{"compound": "Ag2PbGeS4", "space_group": "Ama2", "system": "electrons", "method": "r2SCAN+SOC", "remark": "The undoped crystal's own electrons and holes change the coefficient by 10 μV/K or more up to 10¹⁸ per cm³ at 900 K, and the second set's often at heavier doping and lower temperature too. Those values hang on the gap, and on giving electrons and holes the same relaxation time. r2SCAN usually makes a gap too narrow. HSE06 gives these bands a gap of 1.84 eV", "thermopower S with 1e+18 carriers/cm³ at 900 K [uV/K]": -697, "thermopower S with 1e+19 carriers/cm³ at 900 K [uV/K]": -509, "thermopower S with 1e+20 carriers/cm³ at 900 K [uV/K]": -312, "thermopower S with 1e+21 carriers/cm³ at 900 K [uV/K]": -124}
{"compound": "Bi2ZnO4", "space_group": "C2/m, #12", "system": "hole transport", "method": "HSE06+SOC", "thermopower S with 1e+18 carriers/cm³ at 900 K [uV/K]": 699, "thermopower S with 1e+19 carriers/cm³ at 900 K [uV/K]": 501, "thermopower S with 1e+20 carriers/cm³ at 900 K [uV/K]": 310, "thermopower S with 1e+21 carriers/cm³ at 900 K [uV/K]": 160}
{"compound": "scheelite LuNbO4", "space_group": "I41/a, #88", "system": "conduction electrons", "method": "HSE06+SOC", "thermopower S with 1e+18 carriers/cm³ at 900 K [uV/K]": -842, "thermopower S with 1e+19 carriers/cm³ at 900 K [uV/K]": -644, "thermopower S with 1e+20 carriers/cm³ at 900 K [uV/K]": -445, "thermopower S with 1e+21 carriers/cm³ at 900 K [uV/K]": -246}
{"compound": "barite-type RbClO4", "system": "conduction electrons", "method": "HSE06+SOC", "thermopower S with 1e+18 carriers/cm³ at 900 K [uV/K]": -557, "thermopower S with 1e+19 carriers/cm³ at 900 K [uV/K]": -360, "thermopower S with 1e+20 carriers/cm³ at 900 K [uV/K]": -174}